Compound, Symmetry, Theory, Magnetic moment [μB/atom]
HfTi2VS8, #47, r2SCAN, 0.1